Computed values

1. NbNiAs in Pnma, (100) surface, 6.2 Å film: hybrid DFT (HSE06) WF 4.87 eV